{"formula": "T′-La2CuO4", "sg": "I4/mmm", "case": "+5.4% shear, axes [001] and [110]", "xc": "mBEEF", "mean density of states in a window of roughly ±0.2 eV centred on EF [states/eV per atom]": 0.108, "ΔE vs. the undeformed cell [meV atom⁻¹]": 5.226, "τ_shear [GPa]": 2.240}